Calculated properties

Q: What does optB88-vdW//rev-vdW-DF2 give for SiI$_2$OH_ads → SiIOH_ads + I_ads on silicon-terminated tetragonal WSi$_2$(112) (remark: not checked against measurements)?
A: The Δ$_r$E for separately adsorbed species is -0.40 eV.

Q: What does rev-vdW-DF2 give for the surface reaction CCCCC_ads → CCCC_ads + C$_{ads}$ at the Si-terminated (111) surface of CoSi$_2$ (remark: not checked against measurements; the surface itself rearranges)?
A: The Δ$_r$E for separately adsorbed species is 1.01 eV.

Task: estimate the RPBE//rev-vdW-DF2 result for dissociation of adsorbed CH$_3$CH$_2$CH$_2$ into CH$_3$CH$_2$CH* and H* on Si-terminated C54 TiSi$_2$(111) (remark: not checked against measurements).
Answer: Δ$_r$E for separately adsorbed species 0.53 eV

Task: estimate the optB88-vdW//rev-vdW-DF2 result for the Br-transfer step from adsorbed MoBr$_2$ to the Mo(321) surface, MoBr$_2$* → MoBr* + Br* (remark: this method puts whole depositions too far uphill).
Answer: Δ$_r$E for separately adsorbed species -0.28 eV

Task: estimate the HSE06-D3(BJ)//r²SCAN+rVV10 result for the reaction SiH3* → SiH* + H2(g) (elimination from an adsorbed fragment; the group's H leaves with one of its own H atoms) at two bonded surface atoms (Si-SiH3 and Si-H) on otherwise H-covered Si(110) (1.25 nm² cell) (remark: not checked against measurements).
Answer: reaction energy ΔE$_r$ to the isolated products 2.15 eV, energy change of reaction up to the adsorbed products 2.03 eV and energy of desorption of the gaseous product 0.12 eV

Task: estimate the optB88-vdW//rev-vdW-DF2 result for the reaction Ta((CH3)3CN)(N(CH3)2)(NH)* → Ta((CH3)3CN)(N(CH3)2)* + NH* on N-terminated ε-TaN(10-11) (remark: this method puts whole depositions too far uphill).
Answer: Δ$_r$E for separately adsorbed species 0.09 eV

Q: What does optB88-vdW//r²SCAN+rVV10 give for the reaction OH* + PhPO3H2 → C6H6O3P* + H2O (with further changes of bonds; PhPO3H2 = phenylphosphonic acid) on amorphous HfO$_2$ with 6.7 OH/nm² (cell footprint 1.19 nm²) (remark: not checked against measurements; one patch of a glass that a learned potential made; other bonds change too)?
A: The ΔE, separated reactants → separated products is -2.18 eV.

Task: estimate the optB88-vdW//r²SCAN+rVV10 result for the reaction BuSH → SBu* + H* (by S-H scission; BuSH = butanethiol) on ruthenium (0001) with 100% of its fcc hollows filled by adsorbed H (cell footprint 1.01 nm²) (remark: not checked against measurements).
Answer: reaction energy with the products still adsorbed, referenced to the separated reactants 0.18 eV

Task: estimate the optB88-vdW//rev-vdW-DF2 result for the H-elimination step SiH$_2$N(C(CH$_3$)(NCH$_3$))(CH$_3$)(ad) → SiHN(C(CH$_3$)(NCH$_3$))(CH$_3$)(ad) + H(ad) on Ni(111) (remark: not checked against measurements).
Answer: Δ$_r$E for separately adsorbed species -0.24 eV

Q: What does RPBE//rev-vdW-DF2 give for Al(N(CH$_3$)$_2$)3Cl* → Al(N(CH$_3$)$_2$)3* + Cl* on the Al/Sc-terminated Al$_3$Sc(111) surface (remark: this method puts whole depositions too far uphill)?
A: The Δ$_r$E for separately adsorbed species is -0.30 eV.

Task: estimate the r²SCAN on r²SCAN+rVV10 geometries result for the reaction Hf-O + HF → Hf-F + H-O of one molecule with one Hf-O bond in amorphous HfAl2O5 (at one 2.07 Å bond picked for a low product, with the attacked Hf bonded to 7 O, and the leaving O to 2 Al and 1 Hf at angles of 103° and 104° to the bond) (remark: the same calculation in r2SCAN+rVV10 missed its lab check on reaction energies; a learned potential made the glass; other bonds change too; the search is unsure in glasses with a metal; the molecule splits at another bond first; the attacked bond doesn't fully break).
Answer: energy change on reaction, starting from the free gas and the gas-free glass (negative when favoured) -1.25 eV

Task: estimate the r²SCAN+rVV10//rev-vdW-DF2 result for the reaction SiHOH* → SiOH* + H* on Mo/Si-terminated tetragonal MoSi2(110) (remark: not checked against measurements).
Answer: Δ$_r$E for separately adsorbed species 0.22 eV